First-principles data

CH3N(C)CHCH(O)N(CH2)CH3 adsorbed on the Co (0001) facet by rev-vdW-DF2 -> shortest interfacial C–Co bond, adsorbate C to surface Co 1.83 angstrom, shortest interfacial N–Co bond, adsorbate N to surface Co 1.97 angstrom, shortest interfacial O–Co bond, adsorbate O to surface Co 1.91 angstrom, r_max(C–N), adsorbate-internal bonds 1.55 angstrom, carbon–carbon bond length in the adsorbate 1.55 angstrom, adsorbate C–O bond length 1.35 angstrom